Simulation summary

When TaV2C2 [C2/m, monoclinic] is calculated with DFT-r2SCAN, the volume is 11.2 Å³ per atom.